{"compound": "quartz (SiO2)", "space_group": "#154", "system": "N-on-O substitution complexed with a H interstitial, total spin moment of 1 μB in the +1 charge state and 0 μB in the 0 charge state", "method": "HISS", "configuration-coordinate difference ΔQ between the q = +1 and q = 0 equilibrium geometries [amu^½ Å]": 1.97, "largest atomic displacement between the +1 and 0 charge states [angstrom]": 0.19}
{"compound": "cubic diamond (C)", "system": "W substitutional, spin state with total moment 1 μB for defect charge -1 and 0 μB for defect charge -2, metastable form of the defect at charge -1", "method": "HISS", "configuration-coordinate difference ΔQ between the q = -1 and q = -2 equilibrium geometries [amu^½ Å]": 1.71, "largest atomic displacement between the -1 and -2 charge states [angstrom]": 0.12}
{"compound": "rutile TiO2", "space_group": "P42/mnm", "system": "interstitial H, net spin 0 μB at charge +1 and 1 μB at charge 0", "method": "DD-r2SCAN", "remark": "depends on the cell's size", "configuration-coordinate difference ΔQ between the q = +1 and q = 0 equilibrium geometries [amu^½ Å]": 2.32, "largest atomic displacement between the +1 and 0 charge states [angstrom]": 0.12}
{"compound": "zinc oxide (ZnO)", "system": "Ga-on-Zn substitution complexed with a Zn vacancy defect, total spin moment of 2 μB in the +1 charge state and 1 μB in the 0 charge state", "method": "DD-r2SCAN", "configuration-coordinate difference ΔQ between the q = +1 and q = 0 equilibrium geometries [amu^½ Å]": 2.69, "largest atomic displacement between the +1 and 0 charge states [angstrom]": 0.18}
{"compound": "Si", "system": "Ga substitutional complexed with an In substitutional, total spin moment of 0 μB in the 0 charge state and 1 μB in the -1 charge state", "method": "HISS", "configuration-coordinate difference ΔQ between the q = 0 and q = -1 equilibrium geometries [amu^½ Å]": 2.67, "largest atomic displacement between the 0 and -1 charge states [angstrom]": 0.20}
{"compound": "zinc-blende GaAs", "space_group": "F-43m", "system": "Se on As's site next to a vacancy of As, net spin 0 μB at charge +2 and 1 μB at charge +1", "method": "DD-r2SCAN", "remark": "one charge is never the lowest (negative U); the pair isn't bound at some charges", "configuration-coordinate difference ΔQ between the q = +2 and q = +1 equilibrium geometries [amu^½ Å]": 8.23, "largest atomic displacement between the +2 and +1 charge states [angstrom]": 0.70}
{"compound": "InGaZnO4", "space_group": "P2/m", "system": "Sn on Ga's site next to interstitial F, with its cations ordered, net spin 1 μB at charge +1 and 0 μB at charge 0", "method": "DD-r2SCAN", "configuration-coordinate difference ΔQ between the q = +1 and q = 0 equilibrium geometries [amu^½ Å]": 5.07, "largest atomic displacement between the +1 and 0 charge states [angstrom]": 0.61}
{"compound": "magnesium oxide (MgO)", "system": "Pb-on-Mg substitution, total spin moment of 0 μB in the +2 charge state and 1 μB in the +1 charge state", "method": "HSE06 hybrid DFT", "configuration-coordinate difference ΔQ between the q = +2 and q = +1 equilibrium geometries [amu^½ Å]": 1.17, "largest atomic displacement between the +2 and +1 charge states [angstrom]": 0.11}
{"compound": "O vacancy near the interface of amorphous Al2O3 on the (001) surface of bixbyite In2O3", "system": "site in the amorphous Al2O3 film, 4.1 Å off interface 2, CN = 3 (Al)", "method": "HSE06 hybrid DFT", "remark": "one site in one model; one charge is only metastable; a nearby site is lower; a lower state of another sort isn't counted; not converged with the cell's size; a lower structure may be missing; this method missed its lab check; includes rebonding", "configuration-coordinate difference ΔQ between the +2 and 0 charge states [amu^½ Å]": 10.6}
{"compound": "interstitial H near the interface of Al2O3 on cation-terminated In0.5Ga0.5As(001)", "system": "7.3 Å into the In0.5Ga0.5As from interface 1, the upper cation-terminated (001) face of In0.5Ga0.5As against Al2O3, bonded to 1 As at charge +1, bonded to 1 Ga at charge -1", "method": "HSE06 hybrid DFT", "remark": "one site in one model; a metastable level; this method missed its lab check; includes rebonding", "configuration-coordinate difference ΔQ between the 0 and -1 charge states [amu^½ Å]": 10.8}
{"compound": "orthorhombic Si2N2O", "space_group": "#36", "system": "C-on-N substitution, total spin moment of 1 μB in the 0 charge state and 0 μB in the -1 charge state", "method": "HISS", "configuration-coordinate difference ΔQ between the q = 0 and q = -1 equilibrium geometries [amu^½ Å]": 1.15, "largest atomic displacement between the 0 and -1 charge states [angstrom]": 0.11}
{"compound": "gallium antimonide (GaSb)", "system": "Sb-on-Ga antisite, total spin moment of 0 μB in the +2 charge state and 1 μB in the +1 charge state", "method": "HISS", "configuration-coordinate difference ΔQ between the q = +2 and q = +1 equilibrium geometries [amu^½ Å]": 1.97, "largest atomic displacement between the +2 and +1 charge states [angstrom]": 0.08}
{"compound": "aluminum nitride (AlN)", "system": "As-on-Al substitution, total spin moment of 0 μB in the 0 charge state and 1 μB in the -1 charge state", "method": "DD-r2SCAN", "remark": "one charge is never the lowest (negative U)", "configuration-coordinate difference ΔQ between the q = 0 and q = -1 equilibrium geometries [amu^½ Å]": 3.53, "largest atomic displacement between the 0 and -1 charge states [angstrom]": 0.37}
{"compound": "baddeleyite (ZrO2)", "system": "Pt-on-Zr substitution, spin state with total moment 1 μB for defect charge -1 and 0 μB for defect charge -2, metastable form of the defect at charge -2", "method": "DD-r2SCAN", "remark": "one charge is never the lowest (negative U)", "configuration-coordinate difference ΔQ between the q = -1 and q = -2 equilibrium geometries [amu^½ Å]": 2.79, "largest atomic displacement between the -1 and -2 charge states [angstrom]": 0.40}
{"compound": "beta-Si3N4", "space_group": "P63/m", "system": "Al on Si's site next to O on N's site, on the N site with 3 Si neighbours at a mean 1.73 Å, net spin 0 μB at charge 0 and 1 μB at charge -1", "method": "DD-r2SCAN", "remark": "one charge is never the lowest (negative U)", "configuration-coordinate difference ΔQ between the q = 0 and q = -1 equilibrium geometries [amu^½ Å]": 5.87, "largest atomic displacement between the 0 and -1 charge states [angstrom]": 1.05}
{"compound": "V_In near the HfO2/In-terminated InAs(001) interface", "system": "in the InAs slab, 0.2 Å away from its lower cation-terminated (001) boundary with HfO2 (interface no. 2), bonded neighbours 2 As and 3 O", "method": "HSE06 hybrid DFT", "remark": "one site in one model; one charge is only metastable; includes a wider rearrangement of the stack; the carrier is trapped on other atoms nearby; the defect moves or rebonds away from this site; not converged with the cell's size; this method missed its lab check; includes rebonding", "configuration-coordinate difference ΔQ between the 0 and -1 charge states [amu^½ Å]": 56.7}